Q: What does GGA-PBEsol give for Tl2LiAgIBrCl2 in Pmm2 (remark: doubtful: the cell and its end members may not have kept one structure)?
A: The energy relative to the composition-weighted average of Tl2LiAgBr2Cl2 and Tl2LiAgI2Cl2 in their Pmm2 forms is -3.898 meV/atom.